DFT results

crystal & space group & system & theory & energy of substitution [eV] \\
\hline
YLuTa$_{2}$O$_{8}$ & C2 & tantalum-site tungsten (site 1 of 2), 1 out of 4 & DFT-PBEsol & 3.59 \\